Computed values

We ran DFT-r2SCAN on a neutral O vacancy in CsHfTaO5 [C2/m] and found that its neutral vacancy formation energy E_f for the highest-electronegativity element is 6.57 eV and its total magnetic moment difference (cell with one vacancy minus perfect cell) is 0.00 μB. When a neutral H vacancy in Rb2InAlH4 [Pmma] is calculated with DFT-r2SCAN, the neutral vacancy formation energy E_f for the highest-electronegativity element is 0.96 eV and the total magnetic moment difference (cell with one vacancy minus perfect cell) is 0.00 μB. When a neutral S-site vacancy in potassium thallium lead sulfide KTlPb2S3 [Pm] is calculated with r2SCAN+rVV10, the neutral vacancy formation energy E_f for the highest-electronegativity element is 1.62 eV and the total magnetic moment difference (cell with one vacancy minus perfect cell) is 0.00 μB.